Computed values

Sc2TaZn6 (P6/mmm) by HSE06 → near-Fermi-level density of states (DOS, window half-width ≈ 0.2 eV) 0.383 states/eV per atom
Ti2RuB2 (P4/mbm) by rMS-RPBEl → near-Fermi-level density of states (DOS, window half-width ≈ 0.2 eV) 0.194 states/eV per atom
SrAg2Zn (R-3m) by N12 → near-Fermi-level density of states (DOS, window half-width ≈ 0.2 eV) 0.447 states/eV per atom, average band velocity magnitude at EF 8.012 10⁵ m/s
LuAu4Sn (P6/mmm) by PBEsol → near-Fermi-level density of states (DOS, window half-width ≈ 0.2 eV) 0.401 states/eV per atom, isotropic shear modulus μ (Hill approximation) 14.68 GPa, VRH-averaged elastic modulus E 42.19 GPa, C11 163.8 GPa, C12 147.4 GPa, C13 76.33 GPa
Ti3Mg2 (R-3m), -2.4% biaxial strain in the (0001) plane, other dimensions held by PBEsol → near-Fermi-level density of states (DOS, window half-width ≈ 0.2 eV) 1.251 states/eV per atom, electron spin polarization in an energy window around EF 0.26 %, maximum local spin moment 0.725 μB, energy relative to the unstrained structure 12.82 meV per atom, mean in-plane stress σ∥ (positive = tensile) -4.989 GPa
ScZrRuIr (F-43m) by r²SCAN → near-Fermi-level density of states (DOS, window half-width ≈ 0.2 eV) 0.235 states/eV per atom, intraband plasma frequency ωp (isotropic average) 2.865 eV, orientationally averaged ρλ figure of merit 31.02 10⁻¹⁶ Ω m²
rock-salt InSe (Fm-3m), +2% uniaxial strain along [001] by r2SCAN-L → near-Fermi-level density of states (DOS, window half-width ≈ 0.2 eV) 0.479 states/eV per atom, average band velocity magnitude at EF 8.255 10⁵ m/s, energy relative to the unstrained structure 0.689 meV per atom, uniaxial stress (+ tensile, − compressive) 0.320 GPa
NbMoSSe3 (P3m1) by rVV10 → near-Fermi-level density of states (DOS, window half-width ≈ 0.2 eV) 0.558 states/eV per atom, isotropic shear modulus μ (Hill approximation) 25.14 GPa, VRH-averaged elastic modulus E 64.49 GPa, C11 153.7 GPa, C12 46.16 GPa, C13 13.37 GPa
Sc3Pd2Ni (P4/mmm) by r2SCAN+rVV10 → near-Fermi-level density of states (DOS, window half-width ≈ 0.2 eV) 0.583 states/eV per atom
Mg2CdCuS4 (R3m) by LDA → near-Fermi-level density of states (DOS, window half-width ≈ 0.2 eV) 0.524 states/eV per atom
VPtSi (P6_3/mmc) by HSE06 → near-Fermi-level density of states (DOS, window half-width ≈ 0.2 eV) 0.213 states/eV per atom, electron spin polarization in an energy window around EF -9.85 %, maximum local spin moment 2.387 μB
IrGa2 (Fm-3m) by AM05+SOC → near-Fermi-level density of states (DOS, window half-width ≈ 0.2 eV) 0.423 states/eV per atom, average band velocity magnitude at EF 8.421 10⁵ m/s
Heusler MnFe2Si, +0.8% biaxial strain in the (110) plane by PBEsol+SOC → near-Fermi-level density of states (DOS, window half-width ≈ 0.2 eV) 1.002 states/eV per atom, maximum local spin moment 2.445 μB, maximum absolute m_orb over all atomic sites 0.014 μB
anti-CdI2-type Ti2O (P-3m1) by HSE12s → near-Fermi-level density of states (DOS, window half-width ≈ 0.2 eV) 0.244 states/eV per atom, average band velocity magnitude at EF 5.688 10⁵ m/s
PtAu2 (C2/m), +2.4% uniaxial strain along [100], other dimensions held by r²SCAN → near-Fermi-level density of states (DOS, window half-width ≈ 0.2 eV) 0.470 states/eV per atom, energy relative to the unstrained structure 6.396 meV per atom, uniaxial stress (+ tensile, − compressive) 4.816 GPa
Sc3CoAl3Sn2 (P-62m), on the lattice of Sc3CoAl3Ge2 by r²SCAN → near-Fermi-level density of states (DOS, window half-width ≈ 0.2 eV) 0.279 states/eV per atom
ZrRuPdGa (F-43m), on the lattice of ZrRuCoGa by WC → near-Fermi-level density of states (DOS, window half-width ≈ 0.2 eV) 0.640 states/eV per atom, average band velocity magnitude at EF 3.956 10⁵ m/s
Zr2AgAl (I4/mmm), on the lattice of Zr2ZnAl by SCAN → near-Fermi-level density of states (DOS, window half-width ≈ 0.2 eV) 0.789 states/eV per atom, average band velocity magnitude at EF 4.302 10⁵ m/s
ordered HfIn0.5Ga0.5 (P4/mmm) by HSE06 → near-Fermi-level density of states (DOS, window half-width ≈ 0.2 eV) 0.464 states/eV per atom, isotropic shear modulus μ (Hill approximation) 61.77 GPa, VRH-averaged elastic modulus E 156.1 GPa, C11 205.4 GPa, C12 61.21 GPa, C13 68.39 GPa
Ga2AlNAs2 (P3m1), on the lattice of In2AlNAs2 by LDA → near-Fermi-level density of states (DOS, window half-width ≈ 0.2 eV) 0.123 states/eV per atom
ZnHf4InC2 (P-6m2) by LDA → near-Fermi-level density of states (DOS, window half-width ≈ 0.2 eV) 0.566 states/eV per atom
Hf2GaO (R3m) by HSE06 → near-Fermi-level density of states (DOS, window half-width ≈ 0.2 eV) 0.406 states/eV per atom, average band velocity magnitude at EF 4.086 10⁵ m/s
In4PBiSb2 (R3m) by r²SCAN → near-Fermi-level density of states (DOS, window half-width ≈ 0.2 eV) 0.056 states/eV per atom
Fe3Co4Ge (P4/mmm), at 8 GPa by rev-vdW-DF2 → near-Fermi-level density of states (DOS, window half-width ≈ 0.2 eV) 0.863 states/eV per atom, electron spin polarization in an energy window around EF -57.10 %, maximum local spin moment 2.732 μB
Sr2ScAlO6 (Fm-3m) by TM → near-Fermi-level density of states (DOS, window half-width ≈ 0.2 eV) 0.755 states/eV per atom
NiMn (R-3m) by SCAN+rVV10 → near-Fermi-level density of states (DOS, window half-width ≈ 0.2 eV) 1.053 states/eV per atom, average band velocity magnitude at EF 2.514 10⁵ m/s, electron spin polarization in an energy window around EF 0.78 %, maximum local spin moment 3.202 μB
La2Pt3Si (Pmm2) by PBEsol → near-Fermi-level density of states (DOS, window half-width ≈ 0.2 eV) 0.559 states/eV per atom, isotropic shear modulus μ (Hill approximation) 26.40 GPa, VRH-averaged elastic modulus E 73.50 GPa, intraband plasma frequency ωp (isotropic average) 3.535 eV, orientationally averaged ρλ figure of merit 18.11 10⁻¹⁶ Ω m², ν_VRH 0.392
Hf2CB (I4_1/amd) by LDA → near-Fermi-level density of states (DOS, window half-width ≈ 0.2 eV) 0.315 states/eV per atom
Y2Ir2In (Immm), -3% biaxial strain in the (100) plane by LDA → near-Fermi-level density of states (DOS, window half-width ≈ 0.2 eV) 0.666 states/eV per atom, energy relative to the unstrained structure 21.94 meV per atom, mean in-plane stress σ∥ (positive = tensile) -5.947 GPa
LiHf2Ti (P4/mmm) by r²SCAN → near-Fermi-level density of states (DOS, window half-width ≈ 0.2 eV) 0.905 states/eV per atom, average band velocity magnitude at EF 2.665 10⁵ m/s
Y3Te2Se (P-3m1) by MS1 → near-Fermi-level density of states (DOS, window half-width ≈ 0.2 eV) 0.621 states/eV per atom
Hf2Mn3Ir (R-3m), -2% biaxial strain in the (11-20) plane by PBEsol (remark: not the ground state; doubtful) → near-Fermi-level density of states (DOS, window half-width ≈ 0.2 eV) 1.013 states/eV per atom, electron spin polarization in an energy window around EF -5.49 %, maximum local spin moment 1.463 μB, energy relative to the unstrained structure -2.210 meV per atom, mean in-plane stress σ∥ (positive = tensile) -7.415 GPa